Computed values

CH3OH* → CH3* + OH* on Mo(110) precovered with 8.0 O atoms/nm², A = 1.12 nm² / rev-vdW-DF2 / C–O distance in the transition state, breaking bond 2.25 Å / absolute value of the transition-state imaginary frequency, frozen slab 258 1/cm / Bader charge on the adsorbate in the transition state (net) -0.34 e / ZPE(TS) − ZPE(reactant state) -0.18 eV
*CH3C(O)O → *CH3CO + *O over Pt(111) / rev-vdW-DF2 / C–O distance in the transition state, breaking bond 1.94 Å / absolute value of the transition-state imaginary frequency, frozen slab 252 1/cm / Bader charge on the adsorbate in the transition state (net) -0.66 e / ZPE(TS) − ZPE(reactant state) -0.07 eV
HCOOH(ads) → HCO(ads) + OH(ads) on EtCp-precovered Rh(111) (1.9 (EtCp) per nm²), A = 1.57 nm² / rev-vdW-DF2 / C–O distance in the transition state, breaking bond 2.03 Å / absolute value of the transition-state imaginary frequency, frozen slab 223 1/cm / Bader charge on the adsorbate in the transition state (net) -0.68 e / ZPE(TS) − ZPE(reactant state) -0.04 eV